Calculated properties

PBEsol ΔSCF on r2SCAN+rVV10 geometries gives a surface Zn atom (bonded to 3 O, and to O of the adsorbate; 1.3 Å below the adsorbate-free surface's top heavy atom) beside intact adsorbed CO on hydroxylated wurtzite ZnO(0001), with 5.6 bridging OH per nm² (coverage 0.92 per nm²) (remark: the slab has an unscreened polarization field; the slab's own field lowers the top's lines by roughly 0.2 eV against the substrate's; its calibration, in a metal, may not carry over; a bond of the surface opens) a Zn 2p3/2 binding energy (referenced to the vacuum level of the adsorbate-free surface, calibrated to one measured line) of 1024.49 eV.